{"compound": "InGa7As8", "space_group": "F-43m", "system": "interstitial Mg", "method": "a hydrogen-like model (on r2SCAN's band mass)", "remark": "a hydrogen-like estimate", "donor transition level below the conduction band minimum [eV]": 0.00, "distance of the deepest charge transition level from the closer band edge [eV]": 0.02}
{"compound": "(100)-oriented Zr8C7 surface", "space_group": "Fm-3m", "system": "slab: large", "method": "r2SCAN", "F adsorption energy (r2SCAN) [eV]": -2.883}
{"compound": "NbHTe2", "space_group": "R3m", "method": "r2SCAN+rVV10", "formation energy per atom [eV per atom]": -0.56}
{"compound": "MAX-phase Zr2GaC", "system": "dilute solid solution of oxygen", "method": "r2SCAN", "ΔH_sol(O on C site) [eV]": -5.06, "ΔH_sol(O on C site) at saturation [eV]": 0.72, "O_C defect relaxation volume ΔV_rel [Å³]": -4.1}